First-principles data

HF₂⁻-induced Si–Si bond breaking in water at a SiF-Si vertex of the H-passivated Si10 cage mimicking Si(111) (3 further explicit waters, etchant at 1 mol/L, associative path) was studied in ωB97M-V/SMD//B3LYP-D4 (remark: this method missed its lab check), where its Gibbs energy barrier at 25 °C (largest rise from the reactants or any minimum reached first) equals 84.2 kJ/mol, its log10 of the Eyring rate per bond in s⁻¹ (25 °C, 1 mol/L of etchant) equals -2.0 and its log10 of the second-order Eyring rate constant per bond in L mol⁻¹ s⁻¹ (25 °C, dilute limit) equals -2.0.
the reaction Cu(hfac)* + H* → Cu* + Hhfac* on Cu(111) (Hhfac: hexafluoroacetylacetone (enol), hfac: hexafluoroacetylacetonate) was studied in rev-vdW-DF2 (remark: this method puts whole depositions too far uphill), where its reaction energy (each species adsorbed separately) equals 0.73 eV.